zinc-blende ZnSe (space group F-43m), Sn at the Se position / DFT-r2SCAN (remark: this charge state isn't settled) / QTAIM charge of the Sn atom with the defect in the +2 charge state: 0.37 e / QTAIM charge of the Sn atom with the defect in the +1 charge state: 0.13 e / QTAIM charge of the Sn atom with the defect in the 0 charge state: -0.09 e
[SbF4(H2O)]- in aqueous media, dist. sq. pyramidal, mult. = 1 / ωB97M-V/SMD//B3LYP-D4 with no outer waters / IAO charge on Sb: 1.75 e / mean partial charge per fluorine ligand in the intrinsic atomic orbital basis: -0.71 e / net charge on the water ligand from IAO population analysis: 0.07 e / highest IAO charge on any H atom: 0.419 e
reaction (Cp)* → CHCHCHCHCH* on Si-terminated CoSi2(111) / rev-vdW-DF2 (remark: not checked against measurements) / reaction energy with each species adsorbed separately: -0.07 eV
a-InGaZnO (In:Ga:Zn = 1:3:2), 36 Ga atoms, quenched sample no. 1, free of defects / HSE06 on r2SCAN geometries (remark: such values missed their lab check; a learned potential made the glass) / absolute gallium-71 quadrupolar coupling C_Q averaged over all gallium atoms: 17.4 MHz / mean absolute ⁷¹Ga C_Q of the 28 GaO4 sites: 17.8 MHz / mean absolute ⁷¹Ga C_Q of the 7 GaO5 sites: 15.4 MHz
amorphous SiO2 (densified), one He atom, in the ring of 8 Si and 8 O forming one cell's limiting constriction, whose centre lies 1.91 Å from the nearest atom of the undistorted network, shortest contact 2.16 Å for He···O / r2SCAN on r2SCAN+rVV10 geometries (remark: not checked against measurements; the glass is a bond-switching model) / permeation barrier (highest point on the lowest-barrier path through the glass, relative to the free gas): 0.56 eV / diffusion barrier (highest point on the lowest-barrier path through the glass, relative to the lowest-energy site): 0.56 eV
Si-site B at the (111) twin boundary in NiSi (MnP structure type), Γ = 1/1.14 atoms/nm² / DFT-PBEsol (remark: not checked against measurements; the cut leaves faces that lie above the crystal's plain ones) / Rice-Wang embrittlement energy per solute atom, signed negative for embrittlers and positive for cohesion enhancers, solute at its lowest-energy site on either fracture surface: 0.00 eV
a-InGaZnO (In:Ga:Zn = 1:2:1), metal atom (of those within 4 Å) whose 1s level changes most at an O vacancy (charge +2) / LAK ΔSCF on r2SCAN geometries (remark: not checked against measurements; a learned potential made the glass; without the cell's charged background, about 0.2 eV higher per unit of positive charge; some sites include a lasting rearrangement of the glass) / ΔEB(Ga 2p) relative to the Ga average in the defect-free film (mean of 7 sites where the atom is Ga): 0.62 eV / minimum Ga 2p core-level binding-energy shift over 7 Ga sites (relative to the Ga mean in the defect-free film): 0.17 eV / Eb(Ga 2p, highest of 7 Ga sites) − Eb(Ga 2p, defect-free film mean): 1.13 eV / ΔEB(In 3d) relative to the In average in the defect-free film (mean of 4 sites where the atom is In): 0.16 eV / minimum In 3d core-level binding-energy shift over 4 In sites (relative to the In mean in the defect-free film): -0.13 eV / Eb(In 3d, highest of 4 In sites) − Eb(In 3d, defect-free film mean): 0.79 eV
clean Si(001)-2×1, reaction SiH2Cl2(g) → SiHCl2* + H* (dissociative adsorption) at the two atoms of one dimer (bare Ge and bare Ge), 2.36 nm² cell / rev-vdW-DF2//r2SCAN+rVV10 (remark: r2SCAN+rVV10 missed its lab check on barriers) / barrier height referenced to the adsorbed state: 0.63 eV / ΔETS with reactants at infinite separation as reference: 0.20 eV / barrier for the reverse reaction: 1.64 eV / overall energy barrier (largest rise from any state to a later one): 0.63 eV